At the r2SCAN+rVV10 level, K2Ti4O9 in C2/m shows a net moment of 0.0 μB/atom.